Task: estimate the DFT-r2SCAN result for the (0 0 1) surface of orthorhombic perovskite CaTiO3.
Answer: ΔE_O* (functional used in this run) 2.91 eV